Calculations on the aqueous etching reaction in which HF acts with H3PO4 to split the Si–N bond of Si(NHSiH3)2(NH2)-NH2 (a model cluster for Si3N4) (3 additional explicit water molecules, 1 M preassociated etchant, associative pathway) with ωB97M-V/C-PCM//B3LYP-D4 (remark: this method missed its lab check; ωB97M-V's Si-N barriers are far below those from measured etch rates) yield a Gibbs free energy barrier at 25 °C (largest rise from the reactants or any preceding minimum) of 33.0 kJ/mol and a log10 of the per-bond transition state theory rate in s⁻¹ at 25 °C with 1 M preformed etchant complex of 7.0.
With ωB97M-V/SMD//B3LYP-D4, we obtain for Si–O scission by H2PO4⁻(aq) in the Si(OH)3-OGe(OH)3 cluster representing the oxide of SiGe (with 3 extra explicit water molecules and 1 M etchant, via an associative route) (remark: this method missed its lab check) a Gibbs free energy barrier at 25 °C (largest rise from the reactants or any preceding minimum) of 60.7 kJ/mol, a log10 of the Eyring rate constant per bond (s⁻¹) at 25 °C and 1 M etchant of 2.2 and a decimal logarithm of the second-order Eyring rate coefficient per bond in dm³ mol⁻¹ s⁻¹ at 25 °C and infinite dilution of 3.7.
With PBE0-D3(BJ)/SMD//B3LYP-D4, we obtain for the aqueous cleavage of the Si-N bond of SiF3-N(SiH3)2 (a cluster model of silicon nitride) by HF (1 further explicit water, etchant at 1 mol/L, associative path) (remark: this method missed its lab check; ωB97M-V's Si-N barriers are far below those from measured etch rates) a Gibbs free energy barrier at 25 °C (largest rise from the reactants or any preceding minimum) of 66.8 kJ/mol and a log10 of the Eyring rate constant per bond (s⁻¹) at 25 °C and 1 M etchant of 1.1.
Calculations on Si–C bond cleavage by HF in the low-k organosilicate cluster model Si(CH3)(OH)2-CH3 in aqueous solution (3 further explicit waters, etchant at 1 mol/L, a second alternative to the lowest path found, direct path with no adduct) with PBE0-D3(BJ)/SMD//B3LYP-D4 (remark: this method missed its lab check) yield a Gibbs free energy barrier at 25 °C (largest rise from the reactants or any preceding minimum) of 167.1 kJ/mol.
With r2SCAN-D4/SMD//B3LYP-D4, we obtain for Si–O bond scission by water in the low-k SiOCH cluster model Si(CH3)2F–OSiH3 under aqueous conditions (microsolvated by 3 additional waters, in pure water, associative channel, not the lowest located) (remark: this method missed its lab check) a Gibbs free energy barrier at 25 °C (largest rise from the reactants or any preceding minimum) of 94.6 kJ/mol.
With LC-ωPBE-D3(BJ)/SMD//B3LYP-D4, we obtain for Si–N bond cleavage by HF together with H3O⁺ in the silicon nitride cluster model Si(NH2)2(OH)-NH2 in aqueous solution (3 additional explicit water molecules, 1 M preassociated etchant, alternative associative pathway, not the lowest path found) (remark: this method missed its lab check; ωB97M-V's Si-N barriers are far below those from measured etch rates) a Gibbs free energy barrier at 25 °C (largest rise from the reactants or any preceding minimum) of 46.4 kJ/mol.
With PBE0-D3(BJ)/SMD//B3LYP-D4, we obtain for the aqueous cleavage of the Sn-O bond of Sn(OH)F2-OSn(OH)3 (a cluster model of SnO2) by acid hydrolysis with H3O⁺ (3 further explicit waters, etchant at 1 mol/L, hydrolysis) (remark: this method missed its lab check; the metal has fewer neighbors than in many solids, so may react far more easily than its film; the metal may hold too few waters; ωB97M-V's barriers on metals are below measured ones; forms with a further bridge, which can be much lower, were left out) a Gibbs free energy barrier at 25 °C (largest rise from the reactants or any preceding minimum) of 55.8 kJ/mol and a log10 of the Eyring rate constant per bond (s⁻¹) at 25 °C and 1 M etchant of 3.0.
With LC-ωPBE-D3(BJ)/SMD//B3LYP-D4, we obtain for OH⁻-mediated Ge–Si bond scission in the SiGe model cluster Ge(SiH3)(OH)F-SiH3 in water (with 3 extra explicit water molecules and 1 M etchant, via an associative route) (remark: this method missed its lab check; ωB97M-V's barriers for Ge and SiGe are far above those from measured etch rates) a Gibbs free energy barrier at 25 °C (largest rise from the reactants or any preceding minimum) of 96.5 kJ/mol and a log10 of the Eyring rate constant per bond (s⁻¹) at 25 °C and 1 M etchant of -4.1.
With PBE0-D3(BJ)/SMD//B3LYP-D4, we obtain for the aqueous cleavage of the Si-O bond of Si(CH2OH)(OH)2-OSiH3 (a cluster model of a low-k film or a silane's monolayer) by HF with H3O⁺ (3 further explicit waters, etchant at 1 mol/L, its parts already together, associative path) (remark: this method missed its lab check) a Gibbs free energy barrier at 25 °C (largest rise from the reactants or any preceding minimum) of 46.8 kJ/mol and a log10 of the per-bond transition state theory rate in s⁻¹ at 25 °C with 1 M preformed etchant complex of 4.6.
Calculations on the aqueous cleavage of the Si-N bond of Si(NH2)2(OH)-N(SiH3)2 (a cluster model of silicon nitride) by HO2⁻ (keeping its O-O bond) (3 further explicit waters, etchant at 1 mol/L, associative path) with LC-ωPBE-D3(BJ)/SMD//B3LYP-D4 (remark: this method missed its lab check; ωB97M-V's Si-N barriers are far below those from measured etch rates) yield a Gibbs free energy barrier at 25 °C (largest rise from the reactants or any preceding minimum) of 58.0 kJ/mol and a log10 of the Eyring rate constant per bond (s⁻¹) at 25 °C and 1 M etchant of 2.6.
With PBE0-D3(BJ)/SMD//B3LYP-D4, we obtain for the aqueous oxidation of the Si-Si bond of SiF3-SiH2BH3⁻ (a cluster model of boron-doped silicon) by HO2⁻ (3 further explicit waters, etchant at 1 mol/L, multistep oxidation) (remark: this method missed its lab check; continuum solvation is poor at so high a charge) a Gibbs free energy barrier at 25 °C (largest rise from the reactants or any preceding minimum) of 30.2 kJ/mol and a log10 of the Eyring rate constant per bond (s⁻¹) at 25 °C and 1 M etchant of 7.5.
With r2SCAN-D4/SMD//B3LYP-D4, we obtain for the aqueous cleavage of the Si-F bond of Si(OH)3-F by OH⁻ (4 further explicit waters, etchant at 1 mol/L, an alternative to the lowest path found, associative path) (remark: this method missed its lab check) a Gibbs free energy barrier at 25 °C (largest rise from the reactants or any preceding minimum) of 51.2 kJ/mol.